With DFT-HSE06, we obtain for V_O containing one H in a-InGaZnO4 (average over sites) (remark: a learned potential made the glass; not checked against measurements) a ΔE_fill per H from H2 gas, empty vacancy q = 0, filled vacancy q = +1, E_F at CBM (negative = energetically favourable) of -0.50 eV and a ΔE_fill per H from H2 gas, empty vacancy q = +2, filled vacancy q = +1, E_F at CBM (negative = energetically favourable) of -0.48 eV.